Computed values

| Compound | Space group | System | Theory | Remark | VBM depth below vacuum [eV] |
|---|---|---|---|---|---|
| (100) MnTl<sub>2</sub>SiSe<sub>4</sub> surface | #121 | film 7.9 angstroms in thickness | vdW-DF-cx | not the ground state | 5.33 |